DFT results

With derived from AMSET without the carriers' screening of phonons (r²SCAN's bands fitted to HSE06's, with spin-orbit coupling), and from the phonons' Boltzmann equation (r²SCAN), we obtain for Ag2CdGeS4 (space group Pmn21) (temperature: 600, bands: hse06, carriers: electrons, doping: 19) a figure of merit zT at 600 K and optimal electron doping, with κ_l scaled from its 300 K value of 0.443.

Calculations on TaSe (space group R-3m) with r²SCAN+rVV10 yield a bulk elastic modulus of 59 GPa.